DFT results

According to r²SCAN, SrCu3Sn2 (space group C2/m, monoclinic) has a resistivity times mean free path along worst axis of 43.9 ×10⁻¹⁶ Ω m².
At the r2SCAN+rVV10 level, NiAsTe4 (space group P2/m, monoclinic) shows a resistivity times mean free path along worst axis of 23.0 ×10⁻¹⁶ Ω m².
At the r²SCAN level, MgHf3Ni8 (space group R3m) shows a resistivity times mean free path along worst axis of 22.4 ×10⁻¹⁶ Ω m².
At the r²SCAN level, SrAu4Ge2 (space group C2/m, monoclinic) shows a resistivity times mean free path along worst axis of 45.3 ×10⁻¹⁶ Ω m².
According to r²SCAN, BaPtAuSn2 (space group P4/nmm, tetragonal) has a resistivity times mean free path along worst axis of 28.6 ×10⁻¹⁶ Ω m².
At the r²SCAN level, Ti3Fe4Zn (space group P4/mmm, tetragonal) shows a resistivity times mean free path along worst axis of 14.3 ×10⁻¹⁶ Ω m² and a spin polarisation of current of 75 %.
At the r²SCAN level, MgNi5Zn4 (space group P4/mmm) shows a resistivity times mean free path along worst axis of 12.7 ×10⁻¹⁶ Ω m².
According to r²SCAN, BaLaNi2Ge4 (space group Amm2, orthorhombic) has a resistivity times mean free path along worst axis of 34.1 ×10⁻¹⁶ Ω m².
At the r²SCAN level, TiNbNiAu (space group P4mm, tetragonal) shows a resistivity times mean free path along worst axis of 19.6 ×10⁻¹⁶ Ω m².
At the r²SCAN level, VPd9Ga2 (space group P4/mmm) shows a resistivity times mean free path along worst axis of 27.3 ×10⁻¹⁶ Ω m².
According to r²SCAN, Y2MgFeC (space group P4/mmm, tetragonal) has a resistivity times mean free path along worst axis of 34.0 ×10⁻¹⁶ Ω m².
According to r²SCAN, Ca7Mg (space group I4/mmm) has a resistivity times mean free path along worst axis of 19.5 ×10⁻¹⁶ Ω m².
According to r²SCAN, VNi2P2 (space group P-3m1, trigonal) has a resistivity times mean free path along worst axis of 13.6 ×10⁻¹⁶ Ω m².
According to r²SCAN, Ag2Au8In3 (space group C2/m) has a resistivity times mean free path along worst axis of 13.4 ×10⁻¹⁶ Ω m².
According to r²SCAN, CuAg2Zn (space group P4mm, tetragonal) has a resistivity times mean free path along worst axis of 9.75 ×10⁻¹⁶ Ω m².
According to r²SCAN, Sc3AgAl (space group Cmcm, orthorhombic) has a resistivity times mean free path along worst axis of 37.6 ×10⁻¹⁶ Ω m² and a spin polarisation of current of -6 %.